DFT results

- Co4 Fe3 Pd1 (Pm), +1.5% (001) biaxial strain: DFT (PBEsol) lattice constant a 5.754 Å, lattice constant b 2.818 Å, lattice constant c 5.656 Å, density 9.227 g/cm³, mean distance to the nearest neighbour 2.410 Å, shortest distance from Pd to its first shell of neighbours 2.539 Å